First-principles data

When a pair made of a Ta substitutional on Hf and interstitial H in HfO2 in Pca21, orthorhombic (charge -3, spin 1/2, about C1 symmetry, nucleus: Ta with 1 H at 1.79 Å and 6 O at 2.11 to 2.35 Å, part of the defect and with the most spin) is calculated with DD-PBE0 on HSE06 geometries (remark: transition-metal guests' couplings missed their lab check; much of the isotropic part may be the PAW potential's error; the PAW potential made test molecules' isotropic parts too large; the electron may be partly the host's own; the orbital term is left out, and may be large; the isotropic part lacks core polarization), the isotropic part a_iso of the ¹⁸¹Ta hyperfine tensor is -363 MHz.